Y2ScInN4 [Cmmm, no. 65] by r²SCAN (remark: doubtful) -> static dielectric constant ε0 92
SrHOI [P63mc, no. 186] by r²SCAN+D3(BJ) -> static dielectric constant ε0 7